First-principles data

According to DFT (r2SCAN), Pb₂CdSnTe₄(110) [P4mm, No. 99] (6.3 Å film) has an E_vac − E_VBM of 4.40 eV.

According to vdW-DF-C09, a 2D slab of InS has an E_vac − E_VBM of 6.52 eV.

According to rMS-RPBEl, PbSnSSe(101̄0) [R3̄m, No. 166] (4.8 Å film) (remark: doubtful: a label or description may not fit the structure that was computed) has an E_vac − E_VBM of 4.71 eV.

According to hybrid DFT (HSE06), the (010) surface of MgTe2 [Pnnm] (10.6 Å film) has an E_vac − E_VBM of 5.16 eV.

At the DFT (LDA) level, CaGaI₃(110) [C2/m, No. 12] (12.9 Å film) shows an E_vac − E_VBM of 6.11 eV.

According to DFT (r2SCAN), YLuO₃(112̄0) [R3c, No. 161] (11.4 Å film) has an E_vac − E_VBM of 5.76 eV.

According to N12-SX, KLi₂F₃(100) [I4/mmm, No. 139] (3.8 Å film) has an E_vac − E_VBM of 8.57 eV.

At the HSEsol level, LiInSe₂(101̄0) [R3̄m, No. 166] (5.6 Å film) shows an E_vac − E_VBM of 5.30 eV.

At the DFT (PBEsol) level, a (001) film of InVO4 (about 7 Å thick) shows an E_vac − E_VBM of 6.43 eV.

At the optPBE-vdW level, ordered Cs₀.₂Rb₀.₈F(100) [C2/m, No. 12] (5.8 Å film) shows an E_vac − E_VBM of 5.13 eV.

According to HSEsol, Te substituting for S (site 1 of 3) in a sheet of Pt2S3Se (8.33% Te) (remark: doubtful) has an E_vac − E_VBM of 6.41 eV.

According to optB86b-vdW, a 2D slab of GeTe [P3m1, No. 156] (1 layer) (remark: doubtful) has an E_vac − E_VBM of 5.47 eV.

According to DFT (r2SCAN), the (100) surface of Mg2Cd3Se2Te3 [Imm2] (6.7 Å film) (remark: doubtful: the cells may differ in a second way, such as a distortion that only some of them made, so their differences needn't come from the stated change) has an E_vac − E_VBM of 5.61 eV.

According to revTPSS, RuAsSe(100) [P2₁/c, No. 14] (11.2 Å film) has an E_vac − E_VBM of 5.02 eV.

According to DFT (r2SCAN), a 2D slab of AlB₂N₃ [P6₃/mcm, No. 193] (2 layers) has an E_vac − E_VBM of 5.57 eV.

According to DFT (r2SCAN), a neutral Te vacancy (next to 3 Sb) in a sheet of ScSbSe2Te (30-atom cell) (remark: doubtful) has an E_vac − E_VBM of 4.99 eV.